First-principles data

r2SCAN run on a-InGaZnO (In:Ga:Zn = 3:1:2), O atom (bonded to 1 In and 2 Ga; 3.69 Å from the defect) at interstitial H (charge +1; as a hydroxyl; nearest metals Zn at 2.3 Å, Zn at 2.4 Å, In at 2.6 Å, In at 2.6 Å and In at 2.8 Å) (remark: such values missed their lab check; a learned potential made the glass) finished: nuclear quadrupole coupling constant C_Q of ¹⁷O = 5.22 MHz, asymmetry parameter η of the electric field gradient tensor = 0.25
LAK on r2SCAN geometries run on amorphous InGaZnO₄ cooled from the melt at 270 K/ps, O atom (bonded to 3 In; 3.90 Å from the defect) at interstitial H (charge -1; as H on metal; nearest metals In at 1.8 Å, In at 2.8 Å, Zn at 3.1 Å, Ga at 3.1 Å and Zn at 3.3 Å) (remark: such values missed their lab check; a learned potential made the glass; usually not the lowest form at this charge) finished: nuclear quadrupole coupling constant C_Q of ¹⁷O = 3.53 MHz